First-principles data

We ran MACE-MPA-0 (machine-learned potential) on stannite-type CFTSe (-1% uniaxial strain along [110]) and found that its energy relative to the unstrained cell is 0.381 meV/atom and its uniaxial stress, positive in tension is -0.521 GPa.